Task: estimate the r2SCAN+D3(BJ)-ATM result for a 2D sheet of ZnYPS (R-3m, rhombohedral) (1 layer) (remark: doubtful).
Answer: average electron effective mass 0.29 m₀